gas-phase Al(CH3CH(CH3)O)(CH3)2 + CH3CH2OH → Al(CH3CH(CH3)O)(CH3CH2O)(CH3) + CH4 by ωB97M-V//ωB97X-D3(BJ) → transmission coefficient κ (Eckart tunneling, highest TS, 100 °C) 1, transmission coefficient κ (Eckart tunneling, highest TS, 200 °C) 1, transmission coefficient κ (Eckart tunneling, highest TS, 300 °C) 1, transmission coefficient κ (Eckart tunneling, highest TS, 400 °C) 1
bare θ-TaN(0001), ending in Ta, ordered monolayer of the carboxylic acid C7H6O2 (R-COOH → RCOO* + ½ H2, R = phenyl), 3.36 molecules per nm², 1 per cell by BEEF-vdW on rev-vdW-DF2 geometries (remark: this kind of calculation missed its lab check; such changes were mostly too negative; a carboxylate has bent over, and binds through its carbon too) → ΔWF upon coating -1.86 eV
amorphous multicomponent oxide with In, Ga and Zn cations in a mole ratio of 2:3:1, Ga atom (bonded to 4 O; 3.83 Å from the defect) at an O vacancy holding one H (charge -1; as H on metal; the missing O was bonded to 2 In, 1 Ga and 1 Zn; nearest metals In at 1.7 Å, Zn at 2.2 Å, Ga at 2.3 Å, In at 3.1 Å and Ga at 3.4 Å) by r2SCAN meta-GGA (remark: such values missed their lab check; a learned potential made the glass; it may ionize in a larger cell; metals trap two of the electrons, and in HSE06 such forms are almost never as stable as charge +1) → quadrupole interaction constant C_Q of the ⁷¹Ga nucleus -16.0 MHz, EFG asymmetry parameter η 0.52
Mo(110) surface with a 1/2 ML (2×1) oxygen overlayer in threefold sites, O atom (bonded to C and Si; one of 2 alike) of intact adsorbed Si(OEt)4, adsorbate coverage of 0.89 per nm² by RPBE ΔSCF on r2SCAN+rVV10 geometries (remark: not checked against measurements; at best metastable, as a reacted form is lower; the hole is probably overscreened in this small cell) → core-level O 1s binding-energy shift (relative to O bonded to C and Si in gaseous Si(OEt)4, after adding the adsorbate-free surface's work function) 0.16 eV
amorphous Ga-Zn oxide (Ga:Zn = 5:1), O atom (bonded to 2 Ga and 1 Zn; 2.88 Å from the defect) (the lower in shift of 2 such) at an O vacancy with one H 4.0 Å away (charge +1; as H on metal; the missing O was bonded to 3 Ga; the metals nearest to the vacant site are Ga at 1.7 Å, Ga at 2.1 Å, Ga at 2.4 Å, Ga at 3.0 Å and Ga at 3.4 Å) by r2SCAN meta-GGA (remark: not checked against measurements; a learned potential made the glass; includes a lasting rearrangement of the glass; without the cell's charged background, about 0.2 eV higher per unit of positive charge; with the core hole its sign may differ) → O 1s binding energy shift without final-state effects, relative to the O average in the defect-free film -0.42 eV, O 1s BE shift (initial state only, same atom, defective minus pristine) -0.10 eV
TiN(111) terminated with a complete NH layer continuing the N sublattice, band of the N-H stretch of weakly hydrogen-bonded NH bonded to three Ti (4 modes per cell) at the reacting site after the step N-H* + MoO2Cl2 → N-MoO2Cl* + HCl, lateral cell size 0.9 nm² by r2SCAN+rVV10 (remark: an idealized termination; the product may have lower forms) → bond length averaged over the stretching bonds 1.018 angstrom, bond-parallel Cartesian force constant k∥ between the two bonded atoms 40.6 eV/Å², hydrogen bond length H···Cl or H···O 2.41 angstrom
α-quartz SiO2 (space group P3221), S on O's site next to interstitial Cu, charge 0, spin 1/2, about C1 symmetry, nucleus: Cu with 2 O at 2.15 to 2.22 Å, 1 S at 2.22 Å and 1 Si at 2.26 Å, part of the defect and with the most spin by HSE06 hybrid DFT (remark: not checked against measurements; this charge is never the stable one) → nuclear quadrupole coupling constant e²qQ/h of ⁶³Cu -23.1 MHz, EFG asymmetry parameter η 0.42
hafnium(IV) silicate (space group #141), vanadium at the hafnium position, charge -2, spin 3/2, about C2v symmetry, nucleus: Hf with 8 O at 2.06 to 2.31 Å, 3.44 Å from the atom with the most spin, mean of 2 alike by r2SCAN on HSE06 geometries → spin density integrated over the atom's Voronoi cell 0.006 electrons
(0001)-oriented beta-Si3N4 with surface concentrations of 6.0 NH2/nm2 and 6.0 NH/nm2, reaction N-H* + SiMe2(OMe)2 → N-SiMe2(OMe)* + MeOH (first ligand exchange), periodic cell with a 1.50 nm² cross section by transition-state theory on HSE06-D3(BJ)//r2SCAN+rVV10 with a ωB97M-V cluster correction (remark: r2SCAN+rVV10 missed its lab check on barriers; a higher saddle may lie on the way) → log10(kf/s⁻¹) at 100 °C starting from the adsorbed pre-reaction complex -5.0, log10(kf/s⁻¹) at 200 °C starting from the adsorbed pre-reaction complex -1.7, log10(kf/s⁻¹) at 300 °C starting from the adsorbed pre-reaction complex 0.5, log10(kf/s⁻¹) at 400 °C starting from the adsorbed pre-reaction complex 2.0
lanthanum interstitial in amorphous Ta2N, seeded in the largest open-volume sites and relaxed, site-averaged by PBEsol on r2SCAN geometries (remark: the same calculation in r2SCAN missed its lab check; a learned potential made the glass; other atoms move most in some hops; an estimate, as the glass settled further at some sites; single hops understate the barrier to diffusion) → solution energy at the saddle point of the lowest-barrier hop, relative to bulk La 3.04 eV
gas-phase dissociative ionization e⁻ + MnCp(C2H4)(CO)2 → Mn(C2H4)(CO)2⁺ + Cp + 2 e⁻ by ωB97M-V//ωB97X-D3(BJ) (remark: not checked against measurements; the double hybrid and the other functionals disagree) → Eth (thermochemical, 0 K) 9.72 eV
corundum (aluminum(III) oxide), gallium–chlorine complex (GaAl–ClO), charge 0, spin 1/2, about C1 symmetry, nucleus: Cl with 3 Al at 2.13 to 2.23 Å and 1 Ga at 2.43 Å, part of the defect, 2.43 Å from the atom with the most spin by HSE06 hybrid DFT (remark: this charge is never the stable one; the isotropic part lacks core polarization; in a test radical the isotropic part was over 25% off the all-electron value) → ³⁵Cl HFC tensor principal component (smallest in magnitude) 30.2 MHz, ³⁵Cl HFC tensor principal component (intermediate in magnitude) 30.6 MHz, largest-magnitude principal value of the ³⁵Cl hyperfine tensor 44.9 MHz
aluminium nitride, hydrogen–titanium complex (H_{i}–Ti_{Al}), charge +1, spin 1/2, about Cs symmetry, nucleus: Al with 4 N at 1.87 to 1.89 Å, 3.16 Å from the atom with the most spin, mean of 2 alike by HSE06 hybrid DFT (remark: this charge is never the stable one; the isotropic part lacks core polarization) → ²⁷Al principal hyperfine constant Aii (smallest in magnitude) 10.6 MHz, intermediate-magnitude principal component of A(²⁷Al) 11.1 MHz, aluminum-27 A-tensor principal value with the largest magnitude 14.0 MHz
PtAl2 (space group Fm-3m), Co migration by the vacancy mechanism, on Al's site, paired with a vacancy of Al, rich limits set by the pure elements or spontaneous vacancies, ignoring other compounds by r2SCAN meta-GGA (remark: this method missed its lab check; diffusion in real samples may be far faster) → activation energy for diffusion including vacancy formation in the platinum-rich limit 1.89 eV, activation energy for diffusion including vacancy formation in the aluminum-rich limit 3.34 eV
amorphous In-Ga oxide (In:Ga = 3:1), O atom (bonded to 3 In; 3.05 Å from the defect) at interstitial H (charge +1; as a hydroxyl; nearest metals Ga at 2.4 Å, In at 2.6 Å, In at 2.7 Å, In at 3.4 Å and In at 3.6 Å) by r2SCAN meta-GGA (remark: not checked against measurements; a learned potential made the glass; without the cell's charged background, about 0.2 eV higher per unit of positive charge; with the core hole its sign may differ) → O 1s binding energy shift without final-state effects, relative to the O average in the defect-free film -0.27 eV, O 1s BE shift (initial state only, same atom, defective minus pristine) 0.09 eV
the gas-phase addition Mo((CH3)3CN)2Cl2 + H2 → MoH((CH3)3CNH)((CH3)3CN)Cl2 by ωB97X-D3(BJ) → Hirshfeld atomic charge q(Mo) in the product 0.66 e
dissociation of SiH2N(C(CH3)(NCH3))(CH3)* into SiHN(C(CH3)(NCH3))(CH3)* and H* on Co/Si-terminated CoSi2(110) by harmonic transition-state theory on rev-vdW-DF2 (remark: this method missed its lab check on barriers) → log10 of the forward rate constant in s⁻¹ at 200 °C 12.2, log10 of the forward rate constant in s⁻¹ at 300 °C 12.4, log10 of the forward rate constant in s⁻¹ at 400 °C 12.6, 300 °C reverse rate constant per site at unit coverages, log10(k/s⁻¹) 12.7
La2Hf2O7 with an amorphous structure, reaction La-O + HCl → La-Cl + H-O of one molecule with one La-O bond, at a representative 2.55 Å La–O bond, with the attacked La coordinated by 8 O, and the leaving O by 2 Hf and 2 La at 95°, 99° and 129° to that bond by PBE0-D3(BJ) on r2SCAN+rVV10 geometries (remark: a learned potential made the glass) → calculated HOMO–LUMO gap at Γ of the initial molecule-free cell 6.05 eV
alpha-quartz GeO2 (space group P3121), Hf on Ge's site next to Hf on Ge's site, charge +1, spin 1/2, about C1 symmetry, nucleus: Ge with 4 O at 1.73 to 1.74 Å, 3.36 Å from the atom with the most spin by DD-PBE0 on HSE06 geometries (remark: a lower, rearranged state exists; the sign means little, as η is near 1) → e²qQ/h of ⁷³Ge -17.0 MHz
amorphous In-Zn-O with In:Zn = 1:2, O atom (bonded to 1 In and 3 Zn; 3.06 Å from the defect) at an O vacancy with one H 4.2 Å away (charge -1; as H on metal; the missing O was bonded to 2 In and 2 Zn; the metals nearest to the vacant site are In at 1.6 Å, Zn at 2.0 Å, Zn at 2.5 Å, In at 3.1 Å and Zn at 3.3 Å) by LAK on r2SCAN geometries (remark: such values missed their lab check; a learned potential made the glass; it may ionize in a larger cell; metals trap two of the electrons, and in HSE06 such forms are almost never as stable as charge +1) → ¹⁷O quadrupolar coupling constant C_Q -1.61 MHz
protolysis reaction TaCl5(g) + CH3C(O)OH(g) → Ta(CH3C(O)O)Cl4(g) + HCl(g) by transition-state theory with Eckart tunneling on PW6B95-D3(BJ)//ωB97X-D3(BJ) (remark: the same calculation in ωB97M-V missed its lab check on rates; part of the path wasn't followed, so the barrier may be higher; overstated, as the saddle lies below the reactants) → decadic logarithm of the reaction rate constant in cm³ per molecule per second at 100 °C in the high-pressure limit -13.8, decadic logarithm of the reaction rate constant in cm³ per molecule per second at 200 °C in the high-pressure limit -13.8, decadic logarithm of the reaction rate constant in cm³ per molecule per second at 300 °C in the high-pressure limit -13.8, decadic logarithm of the reaction rate constant in cm³ per molecule per second at 400 °C in the high-pressure limit -13.7
gaseous FeCp(SiH3)(CO)2, name: dicarbonyl(cyclopentadienyl)(silyl)iron by binary-encounter-Bethe (BEB) theory on G0W0 levels//ωB97X-D3(BJ) (remark: not checked against measurements) → electron-impact ionization rate constant (Maxwellian EEDF, Te = 2 eV) 7.4e-16 m³/s, electron-impact ionization rate constant (Maxwellian EEDF, Te = 3 eV) 5.3e-15 m³/s, electron-impact ionization rate constant (Maxwellian EEDF, Te = 5 eV) 3.2e-14 m³/s, electron-impact ionization rate constant (Maxwellian EEDF, Te = 10 eV) 1.7e-13 m³/s
amorphous InGaZnO4 with 6.9 OH/nm², band of the antisymmetric C-H stretch of CH2 bonded to C and N (2 modes per cell) at the reacting site before the step O-H* + O-SiH2(NEt2)* → (O)2SiH2* + HNEt2 (earlier: SiH2(NEt2)2 binds at O-H and loses NEt2 as HNEt2), lateral cell size 1.2 nm² by GGA-PBEsol (remark: such values missed their lab check in r2SCAN+rVV10; one small patch, and a learned potential made the glass) → intensity-weighted centroid of the harmonic frequencies 2969 1/cm
adlayer of atomic Cu on Al/Cu-terminated θ-CuAl2(101), simulation cell of 1.41 nm² in the surface plane by rev-vdW-DF2 (remark: not checked against measurements; the surface itself rearranges) → E_form per adsorbate (mean, 6.4 nm⁻², μ_Cu = bulk Cu) -0.12 eV, E_form per adsorbate (mean, 23.4 nm⁻², μ_Cu = bulk Cu) 0.07 eV